First-principles data

Ag2TeI4 in I4/m, +1.6% biaxial strain in the (100) plane, other dimensions held
functional: MACE-MPA-0 (machine-learned potential)
energy relative to the unstrained structure: 1.164 meV atom⁻¹
direction-averaged in-plane stress σip (positive for tension): 0.271 GPa

BaTiP2O8 in P-3m1, no. 164
functional: HSE12
mean atomic volume: 14 Å³/atom

Ti4TaV3Mn2 in Amm2, no. 38, [100] axis strained uniaxially by +3%
functional: DFT-r2SCAN
remark: without LO-TO splitting
highest phonon wavenumber at q = 0 (without LO–TO splitting): 317 cm-1

CsRbLi4Br6 in C2/m
functional: DFT-HSE06
effective mass of electrons: 0.36 m_e